Formula, Space group, Functional, Debye temperature from elastic wave velocities [K]
monoclinic GaAlSb₂, P2₁/m, DFT-PBEsol, 251.8
tetragonal MgLiAgTiSe₄, I4̄, HISS, 198.5
triclinic Mg₅HgS₂Se₂Te₂, P1, DFT-PBEsol, 210.6
CaAg2Se2, P-3m1, DFT-PBEsol, 234.7
tetragonal TaRh, P4/mmm, DFT-HSE06, 328.4
trigonal HfTi₂SiC₄, P3m1, DFT-PBEsol, 448.1
trigonal CsCu₃SSe, P3m1, DFT-HSE06, 138.9
rhombohedral CsN₃, R3̄m, DFT (LDA), 104.4
tetragonal ScY₂AlN₄, I4̄, DFT-PBEsol, 398.5
orthorhombic La₃As₂O, Immm, DFT-PBEsol, 286.1
hexagonal ScAgGa, P6̄m2, HISS, 365.1
marcasite FeTe2, Pnnm, DFT-PBEsol, 374.4
orthorhombic ZrTi₃N₂, Imma, DFT-PBEsol, 636.2
rhombohedral Ta₂CrCo₃, R3̄m, DFT-PBEsol, 462.4
tetragonal BaCaCu, I4mm, DFT-PBEsol, 179.5
Al2Si2O7, C2/m, SevenNet-l3i5 (machine-learned potential), 691.6
monoclinic In₂Ga₄AsP₃Bi₂, C2, PET-OMAD-S (machine-learned potential), 221.4
tetragonal Cu₂CoSiSe₄, I4̄2m, SevenNet-l3i5 (machine-learned potential), 245.2
Sc5Ga3N8, R-3m, DFT-PBEsol, 698.9
orthorhombic PtSnS, Pca2₁, DFT-PBEsol, 320.7
cubic ZrTiMoLi, F4̄3m, DFT-PBEsol, 333.4
Hf2ZnN, R-3m, DFT-HSE06, 380.1
monoclinic Rb₃KI₈, Cm, DFT-r2SCAN, 76.88
rhombohedral Zr₂ZnN, R3̄m, DFT-PBEsol, 389.6
hexagonal AgCuAl, P6̄m2, DFT-PBEsol, 345.5
trigonal SrCa₂Se₃, P3̄m1, DFT (LDA), 317.2
orthorhombic B₆NP₅, Pmm2, GFN1-xTB (tight binding), 902.5
orthorhombic BaSeI, Immm, DFT-PBEsol, 118.6
orthorhombic LaGaSe₂, Pmc2₁, HISS, 291.4
rhombohedral In₃Al₂NAs₄, R3m, DFT-PBEsol, 276.9
orthorhombic SrCaAu₂Zn, Imm2, DFT-PBEsol, 179.7
rhombohedral LaTlS₂, R3̄m, DFT-PBEsol, 213.5